First-principles data

Compound & System & Functional & Remark & Oxygen-17 quadrupolar coupling C_Q [MHz] \\
\hline
amorphous InGaZnO$_{4}$ quenched at 270 K/ps & O atom (bonded to 2 In and 2 Zn; 3.86 Å from the defect) at interstitial H (charge -1; as H on metal; nearest metals In at 1.8 Å, In at 2.8 Å, Zn at 3.1 Å, Ga at 3.1 Å and Zn at 3.3 Å) & LAK on r2SCAN geometries & such values missed their lab check; a learned potential made the glass; usually not the lowest form at this charge & 2.79 \\